| formula | symmetry | theory | DOS near E_F (about ±0.4 eV) [states/eV per atom] |
|---|---|---|---|
| C12H8N2Te4 | P-1 | r2SCAN+D3(BJ)-ATM | 0.088 |